{"formula": "gaseous [V(SH)4]2", "xc": "ωB97M(2)//PBE0-D3(BJ)", "remark": "a ground state's spin is unsure", "relative energy of the broken-symmetry singlet (triplet = 0) [kJ/mol]": 1.1}
{"formula": "gaseous NiCl2(tmeda)", "case": "tmeda: tetramethylethylenediamine", "xc": "ωB97M(2)//PBE0-D3(BJ)", "relative energy of the broken-symmetry singlet (triplet = 0) [kJ/mol]": 20.2}